| compound | symmetry | case | theory | remark | result |
|---|---|---|---|---|---|
| Ru(0001), with a full layer of H in fcc hollows | - | O atom (bonded to O, and to 2 Ru of the surface) of intact adsorbed O2, coverage 0.99 per nm² | r²SCAN ΔSCF on r²SCAN+rVV10 geometries | not checked against measurements; at best metastable, as a reacted form is lower; a bond of the surface opens | O 1s BE shift from O with 2 bonded H neighbors in H2O vapor (WF of the adsorbate-free surface added) -3.64 eV; initial-state O 1s CLS vs O bonded to 2 H in H2O(g), after adding Φ of the adsorbate-free surface 2.70 eV; final-state (FS) term of the O 1s CLS (ref. O bound to 2 H in H2O gas, adsorbate-free surface WF added) -6.34 eV |
| quartz (SiO2) | P3221 | C-C pair (CSi–CSi), charge +1, C1 symmetry, local vibrational mode: the 4th highest of 5 | r2SCAN | may lie within the host's longitudinal optical band | proportion of the vibrational mode's kinetic energy carried by the defect C with the smaller separation from its closest O 0.45; squared amplitude of the normalised mass-weighted eigenvector on one O atom at a distance of 1.33 Å from the defect C 0.19; squared amplitude of the normalised mass-weighted eigenvector on one O atom at a distance of 1.34 Å from the defect C 0.05; tilt of the oscillation direction away from the c-axis for the defect's carbon with the smaller separation from its nearest oxygen 75 deg |